hydroxylated (001) surface of anatase TiO2 with 4.7 terminal OH groups per nm², Ti atom (in C8H25N4Ti; bonded to 4 N, and to O of the surface) of reacted Ti(NMe2)4 (turned into C8H25N4Ti (with H from the slab, on O)), 0.78 nm⁻² coverage by r2SCAN on r2SCAN+rVV10 geometries (remark: the real surface's full reconstruction is left out; other products may be lower) => ground-state Bader charge of Ti 2.07 e, QTAIM charge of Ti in the presence of the core hole, including the hole's charge 1.80 e, adsorbate Bader electron gain in the core-hole state (overstates charge transfer) 0.18